crystal  symmetry  case  method  remark  principal ⁹¹Zr hyperfine value (smallest in size) [MHz]  principal ⁹¹Zr hyperfine value (middle in size) [MHz]  principal ⁹¹Zr hyperfine value (largest in size) [MHz]
monoclinic ZrO2  P2_1/c, monoclinic  complex of a F interstitial and a substitutional Ga impurity at the Zr site, charge -1, spin 1/2, about C1 symmetry, nucleus: Zr with 8 O at 2.05 to 2.36 Å, 2.22 Å from the atom with the most spin  HSE06  this charge is never the stable one; the isotropic part is numerically unsure by about 3 MHz; the isotropic part lacks core polarization  13.3  13.8  14.8